SnGe2 (I41/amd), (001) surface, 13.5 Å film, hydrogen-capped / hybrid DFT (HSE06) / EA: 3.93 eV
MnIr5 intermetallic (P2/m) / TASK / N(E) within ~0.4 eV of E_F: 0.793 states/eV per atom / spin polarization around the Fermi energy: 22.83 % / largest local magnetic moment (spin contribution): 3.815 μ_B
Ni5AgIn9 intermetallic (P31m) / DFT (r2SCAN) / N(E) within ~0.4 eV of E_F: 0.299 states/eV per atom
Al3BGa2N6 (R3), neutral V(B) defect, 48-atom cell / hybrid DFT (HSE06) / calculated maximum bandgap in the neighbourhood of the Fermi energy: 2.747 eV / calculated E_LUMO − E_HOMO: 1.171 eV / net spin magnetization integrated over the cell: 3 μ_B / largest local magnetic moment (spin contribution): 0.563 μ_B